Simulation summary

Zn7O2(AsO6)(AsO4) in Imma; r²SCAN; per-atom electron population of the occupied O(2p) states: 5.2; band center ε_2p − E_VBM of occupied O states: -3.91 eV
cubic Nb₆OsPt in Pm3̄, #200; r²SCAN; theoretical VBM–CBM gap: 0.00 eV
B2 CoAl in Pm-3m; r²SCAN; average Co Bader charge: -2.03 e; average Al Bader charge: 2.03 e
tetragonal BaCu₂Sn₂ in I4/mmm, #139; r²SCAN; absorption cross section per particle volume (C_abs/V) for a small sphere immersed in water, 400 to 700 nm: 19 μm²/μm³; absorption cross section per particle volume (C_abs/V) for a small sphere immersed in water, 700 to 1350 nm: 9.5 μm²/μm³